{"formula": "BeSe", "sg": "F-43m", "case": "(111) ISF", "xc": "r²SCAN with an RPA correction", "fault energy per unit area [mJ/m²]": 39.9}
{"formula": "GaN", "sg": "P63mc", "case": "I1-type BSF on (0001), 10×10²⁰ h⁺/cm³ in the valence band", "xc": "HSE06 on r²SCAN geometries", "remark": "not checked against measurements; the cell has little or no gap", "fault energy per unit area [mJ/m²]": 34.6}
{"formula": "(111)-plane intrinsic stacking fault in a random Ga0.25Al0.75Sb solid solution with the zinc blende structure", "case": "unsegregated", "xc": "HSE06 on r²SCAN geometries", "remark": "the same calculation in r2SCAN missed its lab check", "γ_SF [mJ/m²]": 29.7}
{"formula": "the intrinsic stacking fault on (111) in a random fcc Cu0.75Pd0.25 alloy", "case": "without segregation", "xc": "PBEsol on r²SCAN geometries", "remark": "the same calculation in r2SCAN missed its lab check", "γ_SF [mJ/m²]": 61.3}
{"formula": "BP", "sg": "F-43m", "case": "shifted (110) antiphase boundary", "xc": "LDA on r²SCAN geometries", "remark": "not checked against measurements", "fault energy per unit area [mJ/m²]": 1856}
{"formula": "InAs", "sg": "P63mc", "case": "I1-type BSF on (0001)", "xc": "LDA on r²SCAN geometries", "remark": "not checked against measurements", "fault energy per unit area [mJ/m²]": -18.2}
{"formula": "GaSb", "sg": "F-43m", "case": "APB on (110), free-electron density of 10×10²⁰ /cm³", "xc": "PBEsol on r²SCAN geometries", "remark": "not checked against measurements", "fault energy per unit area [mJ/m²]": 160}
{"formula": "TiRu", "sg": "Pm-3m", "case": "APB on (110), R = 1/2[1-11]", "xc": "PBEsol on r²SCAN geometries", "remark": "the same calculation in r2SCAN missed its lab check", "fault energy per unit area [mJ/m²]": 1296}